Calculated properties

Within r2SCAN, an O atom (bonded to 1 In, 1 Ga and 2 Zn; 2.62 Å from the defect) at an O vacancy holding one H (charge -1; as H on metal; the missing O was bonded to 1 In, 1 Ga and 2 Zn; nearest metals Zn at 1.7 Å, Ga at 2.0 Å, Zn at 2.3 Å, In at 2.5 Å and Zn at 3.2 Å) in low-density a-InGaZnO$_4$ model with ρ = 4.75 g·cm⁻³ (remark: such values missed their lab check; a learned potential made the glass; it may ionize in a larger cell; metals trap two of the electrons, and in HSE06 such forms are almost never as stable as charge +1) is found to have a ¹⁷O QCC (C_Q) of 2.84 MHz and a quadrupolar asymmetry of 0.28.